First-principles data

ωB97X-D3(BJ) predicts that SiH(CH3)3 + SiHCl → CH3Si(CH3)2SiH2Cl (insertion, gas phase) has an activation entropy at 298 K and 1 bar (from separated reactants, singlet path) of -161.3 J/(mol K) and a zero-point contribution to the activation enthalpy (from separated reactants, singlet path) of 5.2 kJ/mol.

ωB97X-D3(BJ) gives gas-phase ligand exchange between WCl5 and SiH(CH3)3 to form WHCl4 and SiCl(CH3)3 an activation entropy at 298 K and 1 bar (from separated reactants, doublet path) of -171.6 J/(mol K) and a zero-point contribution to the activation enthalpy (from separated reactants, doublet path) of 4.9 kJ/mol.

ωB97X-D3(BJ) gives the gas-phase reaction GeCl4 + HI → GeCl3I + HCl an activation entropy at 298 K and 1 bar (from separated reactants, singlet path) of -131.6 J/(mol K) and a zero-point contribution to the activation enthalpy (from separated reactants, singlet path) of -2.1 kJ/mol.

ωB97X-D3(BJ) predicts that the gas-phase reaction C6H5NH2 + Si(OH)(OSiH3)3 → H2O + Si(OSiH3)3(NHC6H5) (second reactant: a molecular model of a lone silanol; surface modeled: silica) has an activation entropy at 298 K and 1 bar (from separated reactants, singlet path) of -237.3 J/(mol K) and a zero-point contribution to the activation enthalpy (from separated reactants, singlet path) of 0.0 kJ/mol.

ωB97X-D3(BJ) predicts that the gas-phase ligand exchange PtCl2(CO)2 + SiH2Cl2 → PtHCl(CO)2 + SiHCl3 has an activation entropy at 298 K and 1 bar (from separated reactants, singlet path) of -173.7 J/(mol K) and a zero-point contribution to the activation enthalpy (from separated reactants, singlet path) of 2.1 kJ/mol.

ωB97X-D3(BJ) gives the gas-phase ligand exchange MoH2Cp2 + Al(CH3)2Cl → MoHCp2Cl + AlH(CH3)2 an activation entropy at 298 K and 1 bar (from separated reactants, singlet path) of -187.8 J/(mol K) and a zero-point contribution to the activation enthalpy (from separated reactants, singlet path) of 1.2 kJ/mol.

ωB97X-D3(BJ) gives gas-phase N2H4 activation by Co(CO)3 through oxidative addition to yield Co(NH2)2(CO)3 an activation entropy at 298 K and 1 bar (from separated reactants, doublet path) of -163.1 J/(mol K) and a zero-point contribution to the activation enthalpy (from separated reactants, doublet path) of -0.2 kJ/mol.

ωB97X-D3(BJ) gives the gas-phase abstraction SiH2Cl2 + CH3 → SiHCl2 + CH4 an activation entropy at 298 K and 1 bar (from separated reactants, doublet path) of -115.6 J/(mol K) and a zero-point contribution to the activation enthalpy (from separated reactants, doublet path) of 0.5 kJ/mol.

ωB97X-D3(BJ) predicts that gas-phase protolytic ligand exchange between TiI4 and (CH3)3CNH2 forming Ti((CH3)3CNH)I3 and HI has an activation entropy at 298 K and 1 bar (from separated reactants, singlet path) of -164.2 J/(mol K) and a zero-point contribution to the activation enthalpy (from separated reactants, singlet path) of -13.8 kJ/mol.

ωB97X-D3(BJ) predicts that the gas-phase reaction HF + SiH3OSiOSiH3 → SiHF(OSiH3)2 (second reactant: a molecular model of a twofold Si, which is a silylene; surface modeled: silica) has an activation entropy at 298 K and 1 bar (from separated reactants, singlet path) of -130.5 J/(mol K) and a zero-point contribution to the activation enthalpy (from separated reactants, singlet path) of -3.6 kJ/mol.

ωB97X-D3(BJ) predicts that the gas-phase reaction RuF5 + N2H4 → Ru(NH2NH)F4 + HF has an activation entropy at 298 K and 1 bar (from separated reactants, quartet path) of -151.9 J/(mol K) and a zero-point contribution to the activation enthalpy (from separated reactants, quartet path) of -6.2 kJ/mol.

ωB97X-D3(BJ) predicts that gas-phase ligand exchange between MoOF4 and SiH2Cl2 to form MoOClF3 and SiH2ClF has an activation entropy at 298 K and 1 bar (from separated reactants, singlet path) of -166.7 J/(mol K) and a zero-point contribution to the activation enthalpy (from separated reactants, singlet path) of 3.1 kJ/mol.